Computed values

rev-vdW-DF2 predicts that the reaction Rh(acac)(cod)* → Rh(CH3C(O)CHC(CH2)O)(cod)* + H* on Rh(111) precovered with 3.8 NH per nm² (1.57 nm² cell, acac: acetylacetonate, cod: 1,5-cyclooctadiene) (remark: this method missed its lab check on clean surfaces' barriers; the barrier may be too high, as the path starts above the reactants' lowest state) has an activation energy from the adsorbed reactant of 0.75 eV and a change in transition-state energy from the clean surface, with both energies relative to the gas of 1.08 eV.

optB88-vdW//r²SCAN+rVV10 gives the reaction O-H* + HfCp2Cl2 → O-Hf(C5H5)Cl2* + CpH (HfCp2Cl2 = dichlorobis(cyclopentadienyl)hafnium) on methylated amorphous SiO2 (a model of SiOCH), with 2.8 Si-CH3 and 1.4 OH per nm² (1.45 nm² cell) (remark: not checked against measurements; one patch of a glass that a learned potential made; the slab may have a lower form) a reaction energy before product desorption, relative to the separated reactants of -1.22 eV, a reaction energy including product desorption, relative to the separated reactants of -0.71 eV, a reaction energy including product desorption, relative to the separated reactants, with the surface annealed of -0.84 eV and an energy of desorption of the volatile product of 0.51 eV.

HSE06 on r²SCAN geometries predicts that an O atom (bonded to 3 In and 1 Ga at 1.95 to 2.19 Å) in low-density a-InGaZnO₄ model with ρ = 5.53 g·cm⁻³ (non-defective cell, melt-quench realization 3) (remark: such values missed their lab check; a learned potential made the glass) has a ¹⁷O quadrupolar coupling constant C_Q of -2.41 MHz.

ωB97M-V//ωB97X-D3(BJ) gives the gas-phase dissociation (SiMe2OMe)2O⁻ (in loosely held pieces) → CH3Si(O)(CH3)OCH3 + SiMe2(OMe)⁻ (parent molecule: 1,3-dimethoxytetramethyldisiloxane) (remark: not checked against measurements; the ion is at best metastable) a ΔE_diss(0 K) of 4.66 eV.